compound & symmetry & case & method & remark & result \\
\hline
Fe2O7P2 & - & (010) film, approximately 12 Å thick, with Sn on the outermost Fe sites & HSE06 hybrid DFT & doubtful & ionisation energy 5.63 eV \\
FrCrSe2 & R3m & (11-20) surface, 5.8 Å film & r²SCAN+SOC & - & total magnetic moment per atom 0.75 μB per atom \\
tetragonal Al2MnTi & P4/mmm & - & HSE06 hybrid DFT & doubtful: it includes the strain energy of another functional's geometry & formation energy per atom -0.30 eV per atom \\
cubic Cu3NiTe4 & P-43m & - & r2SCAN meta-GGA & - & volume 23.9 A^3/atom \\
monoclinic Au2Pd3Sn2 & C2/m & (001) surface plane, 13.1 Å slab & DFT (PBEsol) & - & density of states N(E) averaged over approximately EF ± 0.2 eV 0.381 states/eV per atom \\
Nb4N5 & I4/m & (100) surface, 10.2 Å film & PET-OMAD-S (machine-learned potential) & - & surface energy per unit area 1.87 J/m^2 \\
monoclinic Ag2GeHgSTe3 & Cm & Br substitutional on S, 1/4 substitution & HSE06 hybrid DFT & - & calculated width of the largest electronic gap close to EF 0.585 eV; calculated highest occupied to lowest unoccupied eigenvalue gap 0.000 eV \\
tetragonal BiInMg2 & P4/mmm & As substitutional on Bi, 1/8 substitution & DFT (PBEsol) & - & density of states N(E) averaged over approximately EF ± 0.4 eV 0.386 states/eV per atom \\